Calculated properties

| compound | space group | functional | mean Bader charge on cesium atoms [e] | mean Bader charge on hydrogen atoms [e] | mean Bader charge on iodine atoms [e] | mean Bader charge on chlorine atoms [e] |
|---|---|---|---|---|---|---|
| Cs6HI2Cl3 | C2/m | r²SCAN+rVV10 | 0.83 | -0.79 | -0.80 | -0.86 |